First-principles data

amorphous Al2O3 on amorphous InGaZnO4, Ga atom (bonded to 4 O at 1.80 to 2.01 Å and 1 F at 2.04 Å; bonded to the added F; 5.3 Å into the amorphous InGaZnO4 from the interface) at an O vacancy with added F (charge +1; 6.3 Å into the amorphous InGaZnO4 from the interface) in a stack; PBEsol ΔSCF on HSE06 geometries (remark: atoms' shifts narrowly missed their lab check; one small model of the interface); Ga 2p chemical shift from the average binding energy in the bulk-like region of the amorphous InGaZnO4 in the absence of the defect: 0.41 eV; initial-state component of the Ga 2p binding-energy shift, referenced to the average peak position inside the pristine a-InGaZnO4: 0.36 eV; final-state term in ΔEB(Ga 2p), taking the interior mean of the defect-free amorphous InGaZnO4 as zero: 0.05 eV
wurtzite GaN, S–Sc complex (S_{N}–Sc_{Ga}), charge +1, atom: Ga with 3 N at 1.91 to 1.92 Å and 1 S at 2.25 Å, 2.3 Å from the defect; HSE06 ΔSCF on r2SCAN geometries (remark: such values missed their lab check, which had only other elements); Ga 2p core-level shift relative to the perfect crystal: 0.68 eV
amorphous mixed oxide of indium, gallium and zinc in the atomic proportions 2:3:1, Ga atom (with a share of the trapped electrons; neighbours O at 1.81, 1.91 and 1.95 Å; nearest metal In at 2.57 Å; 3.46 Å from the defect) at interstitial H (charge -1; as a hydroxyl; nearest metals Ga at 2.3 Å, Zn at 2.5 Å, Zn at 2.8 Å, Ga at 2.9 Å and In at 2.9 Å); HSE06 ΔSCF on r2SCAN geometries (remark: not checked against measurements; a learned potential made the glass; it may ionize in a larger cell; metals trap two of the electrons, and in HSE06 such forms are almost never as stable as charge +1; without the cell's charged background, about 0.2 eV higher per unit of positive charge); gallium 2p core-level binding energy minus its mean value in the film without defects: -1.00 eV
amorphous Ga-Zn oxide (Ga:Zn = 2:1), Ga atom (neighbours O at 1.81, 1.82, 1.89 and 2.05 Å; nearest metal Zn at 2.81 Å; 2.94 Å from the defect) at an O vacancy (charge +2; the missing O was bonded to 2 Ga and 1 Zn; nearest metals Zn at 2.4 Å, Ga at 2.5 Å, Ga at 2.8 Å, Ga at 2.9 Å and Zn at 3.3 Å); LAK ΔSCF on r2SCAN geometries (remark: not checked against measurements; a learned potential made the glass; without the cell's charged background, about 0.2 eV higher per unit of positive charge); gallium 2p core-level binding energy minus its mean value in the film without defects: 0.51 eV
Al2SiO5 on GaN(0001), Ga atom (bonded to 3 N at 1.91 to 1.93 Å and 1 S at 2.23 Å; bonded to the added S; 1.7 Å into the GaN from the interface at the N face (000-1) of GaN) at an N dangling bond (backed by three Ga) with S in place of the N (charge +1; spin moment 1 μB; 0.6 Å into the GaN from the interface at the N face (000-1) of GaN) in a stack; HSE06 ΔSCF (remark: atoms' shifts narrowly missed their lab check; one small model of the interface; the mean of any spin-split line; its carriers may lie in a trap of the stack's own); EB(Ga 2p, with defect) − EB(Ga 2p, same atom without defect): 0.54 eV
ZrHfO4 (No. 7), Ga–La complex (Ga_{Hf}–La_{Zr}), polar orthorhombic phase, Hf and Zr in alternate (001) planes, charge -2, atom: Ga with 6 O at 1.88 to 2.44 Å, part of the defect; HSE06 ΔSCF on r2SCAN geometries (remark: such values missed their lab check, which had only other elements); Ga 2p core-level binding energy shift relative to substitutional Ga on the Hf site in charge state -1: -0.24 eV
monoclinic Ga2O3, S–S complex (S_{O}–S_{O}), charge +2, on the O site with 3 Ga at 1.84 to 1.94 Å, atom: Ga with 3 O at 1.80 to 1.83 Å and 1 S at 2.27 Å, 2.3 Å from the defect; PBEsol ΔSCF on r2SCAN geometries (remark: such values missed their lab check, which had only other elements); Ga 2p BE shift referenced to the same crystallographic site in the pristine host: 0.90 eV; Ga 2p core-level binding energy shift relative to the average over Ga sites in the perfect crystal: 0.97 eV
amorphous In-Ga oxide (In:Ga = 1:5), Ga atom (neighbours O at 1.80, 1.83 and 1.85 Å; H at 1.71 Å; nearest metal Ga at 3.04 Å; 1.71 Å from the defect) at an O vacancy holding two H (charge +2; as one H on metal and a hydroxyl; the missing O was bonded to 3 Ga; nearest metals Ga at 1.9 Å, Ga at 1.9 Å, Ga at 3.1 Å, Ga at 3.8 Å and Ga at 3.9 Å); HSE06 ΔSCF on r2SCAN geometries (remark: not checked against measurements; a learned potential made the glass; without the cell's charged background, about 0.2 eV higher per unit of positive charge); gallium 2p core-level binding energy minus its mean value in the film without defects: 0.41 eV
amorphous In-Ga-Zn oxide (In:Ga:Zn = 1:4:1), Ga atom (neighbours O at 1.89, 1.93, 2.02 and 2.05 Å; H at 1.56 Å; nearest metal Ga at 3.01 Å; 1.56 Å from the defect) at interstitial H (charge -1; as H on metal; nearest metals Ga at 1.6 Å, Zn at 2.7 Å, Ga at 3.1 Å, Ga at 3.2 Å and Zn at 3.3 Å); HSE06 ΔSCF on r2SCAN geometries (remark: not checked against measurements; a learned potential made the glass; usually not the lowest form at this charge; without the cell's charged background, about 0.2 eV higher per unit of positive charge); gallium 2p core-level binding energy minus its mean value in the film without defects: -0.79 eV
pseudomorphic Al0.25Ga0.75N on GaN(0001), Ga atom (bonded to 3 N at 1.90 Å; 2.1 Å from the defect's centre; 0.9 Å into the GaN from the interface at the Ga face (0001) of GaN) at an N vacancy with added H (charge +2; 1.4 Å into the GaN from the interface at the Ga face (0001) of GaN) in a stack; HSE06 ΔSCF (remark: atoms' shifts narrowly missed their lab check; one small model of the interface; the alloy is an ordered stand-in; the passivant doesn't stay bonded at the defect); EB(Ga 2p, with defect) − EB(Ga 2p, same atom without defect): 1.41 eV
a-Al2O3-coated a-InGa3Zn2O8, Ga atom (bonded to 4 O at 1.92 to 2.09 Å and 1 Zn at 2.56 Å; 1.6 Å from the defect's centre; 5.4 Å into the amorphous InGa3Zn2O8 from the interface) at an O vacancy (charge 0; 6.5 Å into the amorphous InGa3Zn2O8 from the interface) in a stack; HSE06 ΔSCF (remark: atoms' shifts narrowly missed their lab check; one small model of the interface); Ga 2p chemical shift from the average binding energy in the bulk-like region of the amorphous InGa3Zn2O8 in the absence of the defect: -0.68 eV
amorphous In-Ga-Zn oxide (In:Ga:Zn = 5:1:6), Ga atom (neighbours O at 1.83, 1.86 and 1.88 Å; H at 1.57 Å; nearest metal In at 3.05 Å; 1.57 Å from the defect) at an O vacancy with one H 3.2 Å away (charge -1; as H on metal; the missing O was bonded to 1 In, 1 Ga and 1 Zn; the metals nearest to the vacant site are In at 1.7 Å, In at 2.0 Å, In at 2.3 Å, Zn at 2.3 Å and Zn at 3.7 Å); LAK ΔSCF on r2SCAN geometries (remark: not checked against measurements; a learned potential made the glass; the structure isn't a minimum in HSE06; metals trap two of the electrons, and in HSE06 such forms are almost never as stable as charge +1; without the cell's charged background, about 0.2 eV higher per unit of positive charge); gallium 2p core-level binding energy minus its mean value in the film without defects: -0.03 eV
amorphous mixed oxide of indium, gallium and zinc in the atomic proportions 1:1:2, Ga atom (with a share of the trapped electrons; neighbours O at 1.88, 1.89 and 1.90 Å; nearest metal In at 2.67 Å; 1.61 Å from the defect) at an O vacancy (charge 0; the missing O was bonded to 1 In, 1 Ga and 2 Zn; nearest metals Ga at 1.6 Å, In at 1.6 Å, Zn at 2.7 Å, Zn at 2.9 Å and Ga at 3.1 Å); LAK ΔSCF on r2SCAN geometries (remark: not checked against measurements; a learned potential made the glass); gallium 2p core-level binding energy minus its mean value in the film without defects: -0.46 eV
amorphous GaZnO_x (Ga/Zn = 5/1), Ga atom (with a share of the trapped electrons; neighbours O at 1.88, 1.89 and 1.90 Å; nearest metal Ga at 2.51 Å; 2.52 Å from the defect) at interstitial H (charge -1; as a hydroxyl; nearest metals Zn at 2.5 Å, Ga at 2.5 Å, Ga at 2.5 Å, Ga at 2.6 Å and Ga at 2.8 Å); LAK ΔSCF on r2SCAN geometries (remark: not checked against measurements; a learned potential made the glass; metals trap two of the electrons; includes a lasting rearrangement of the glass; without the cell's charged background, about 0.2 eV higher per unit of positive charge); gallium 2p core-level binding energy minus its mean value in the film without defects: -0.55 eV
amorphous mixed oxide of indium, gallium and zinc in the atomic proportions 4:1:1, Ga atom (with a share of the trapped electrons; neighbours O at 1.85, 1.87 and 1.90 Å; nearest metal In at 2.79 Å; 1.66 Å from the defect) at an O vacancy with one H 3.7 Å away (charge -1; as H on metal; the missing O was bonded to 4 In; the metals nearest to the vacant site are Ga at 1.7 Å, In at 1.7 Å, In at 1.8 Å, In at 3.2 Å and Zn at 3.6 Å); LAK ΔSCF on r2SCAN geometries (remark: not checked against measurements; a learned potential made the glass; it may ionize in a larger cell; metals trap two of the electrons, and in HSE06 such forms are almost never as stable as charge +1; without the cell's charged background, about 0.2 eV higher per unit of positive charge); gallium 2p core-level binding energy minus its mean value in the film without defects: -0.69 eV
Al2O3/In0.5Ga0.5As(001) stack (cation-terminated substrate), Ga atom (bonded to 1 O at 1.83 Å and 2 As at 2.45 to 2.47 Å; 3.2 Å from the defect's centre; 0.6 Å into the In0.5Ga0.5As from the interface) at an O vacancy (charge +2; 0.8 Å into the amorphous Al2O3 from the interface) in a stack; PBEsol ΔSCF on HSE06 geometries (remark: atoms' shifts narrowly missed their lab check; one small model of the interface; the alloy is an ordered stand-in; atoms move off their sites); Ga 2p core-level shift relative to the mean binding energy inside defect-free In0.5Ga0.5As: 0.89 eV; initial-state component of the Ga 2p binding-energy shift, referenced to the average peak position inside the pristine In0.5Ga0.5As: 0.69 eV; final-state shift ΔE_fin(Ga 2p) relative to the defect-free In0.5Ga0.5As interior mean: 0.20 eV